We ran rev-vdW-DF2//r2SCAN+rVV10 on the reaction MoOCl4 → MoCl4* + O* on Ru(0001), with a full layer of H in fcc hollows (1.01 nm² cell) (remark: r2SCAN+rVV10 missed its lab check on barriers; crowded by its periodic images; the adsorbed molecule is an ion) and found that its energy barrier with respect to the adsorbed state is 1.74 eV. When the reaction O-H* + HfI4 → O-HfI3* + HI at a full inhibitor layer of bis(dimethylamino)dimethylsilane (bound by SiMe2(NMe2)2 + H* → SiC4H12N* + C2H7N; 1.7 per nm²), less one molecule per cell, on amorphous HfO2 with 6.7 OH per 100 Å² of surface (1.19 nm² supercell, gas pressure 10 Pa) is calculated with transition-state theory on optB88-vdW//r2SCAN+rVV10 (remark: not checked against measurements; from a constrained structure, not a true saddle; one patch of a glass that a learned potential made; other bonds change too; the top may be a constrained point on the way into the layer; with estimated vibrations), the log10 of the back-reaction rate constant in s⁻¹ at 250 °C is 2.4. When the reaction [C6H5N]H* + InCp → [C6H5N]In* + CpH (InCp = (cyclopentadienyl)indium) at a full inhibitor layer of aniline (bound by aniline → C6H6N* + ½ H2; 4.5 per nm²), less one molecule per cell, on bare TiN(100) (1.78 nm² cell) is calculated with optB88-vdW//r2SCAN+rVV10 (remark: not checked against measurements), the ETS − E(separated reactants) is 0.87 eV, the ΔEr for forming the adsorbed products from the non-interacting reactants is 0.03 eV and the reaction energy from the separated reactants to the separated products is 0.78 eV. We ran transition-state theory on optB88-vdW//r2SCAN+rVV10 on the reaction [C6H6N]* + HfCl4 → Cl* + [C6H6N]HfCl3* at a full inhibitor layer of aniline (bound by aniline → C6H6N* + ½ H2; 3.5 per nm²), less one molecule per cell, on W(110)-(2×1)-O (0.5 ML, threefold hollow sites) (1.70 nm² supercell, gas pressure 10 Pa) (remark: not checked against measurements; from a constrained structure, not a true saddle; other bonds change too; with estimated vibrations) and found that its log10 of the back-reaction rate constant in s⁻¹ at 250 °C is 2.4. We ran transition-state theory on ωB97M-V//r2SCAN+rVV10 on HfCl4 adsorbed on a full inhibitor layer of (dimethylamino)trimethylsilane (bound by SiMe3(NMe2) + H* → SiC3H9* + C2H7N; 2.5 per nm²) on α-cristobalite SiO2(101) slab terminated by single silanols at a coverage of 4.9 nm⁻² (lateral cell area: 1.63 nm²) (remark: not checked against measurements; with estimated vibrations) and found that its log10(k_des/s⁻¹) for molecular desorption at 150 °C is 12.7.